DFT results

Q: What does LAK give for TiZrHfN<sub>3</sub> (space group P2/m, monoclinic) (remark: doubtful: it includes the strain energy of another functional's geometry)?
A: The enthalpy of formation is -1.79 eV per atom.

Q: What does SevenNet-l3i5 (machine-learned potential) give for M-NbGdO<sub>4</sub>?
A: The enthalpy of formation is -3.07 eV per atom.

Task: estimate the r2SCAN result for ordered CdS<sub>0.25</sub>Se<sub>0.5</sub>Te<sub>0.25</sub> (space group P4/mmm, tetragonal).
Answer: enthalpy of formation -0.57 eV per atom

Task: estimate the SOGGA result for TlC<sub>4</sub>O<sub>2</sub>F<sub>2</sub> (space group P-1, triclinic) (remark: doubtful: it includes the strain energy of another functional's geometry).
Answer: enthalpy of formation -0.82 eV per atom

Task: estimate the SevenNet-0 (machine-learned potential) result for VTiZrTe<sub>6</sub> (space group Cm, monoclinic) (remark: not the ground state; doubtful: it includes the strain energy of another functional's geometry).
Answer: enthalpy of formation -0.65 eV per atom

Q: What does PBEsol give for Pb4CaO5 (space group I4/m)?
A: The enthalpy of formation is -1.46 eV per atom.

Q: What does r2SCAN+rVV10 give for NiCoPt<sub>10</sub> (space group P2/m, monoclinic) (remark: not the ground state; doubtful: it includes the strain energy of another functional's geometry)?
A: The enthalpy of formation is -0.01 eV per atom.

Q: What does mBEEF give for InSb (space group P-6m2, hexagonal)?
A: The enthalpy of formation is 0.13 eV per atom.
When InSb (cubic, F-43m) is measured, the formation enthalpy is -30.5 kJ/mol (298 K).